First-principles data

Zr3CN2 in P-3m1, trigonal, biaxially strained by +1% in the (0001) plane
functional: SevenNet-0 (machine-learned potential)
strain-induced change in total energy: 2.963 meV atom⁻¹
average in-plane stress (tensile positive): 3.719 GPa